| Compound | Symmetry | System | Theory | Electron affinity [eV] |
|---|---|---|---|---|
| RbCoBiCl6 | P312 | (11-20) surface, 6.7 Å film | LDA | 5.53 |
| ordered HfSTe0.5Se0.5 | - | free-standing 2D crystal | MS2 | 4.95 |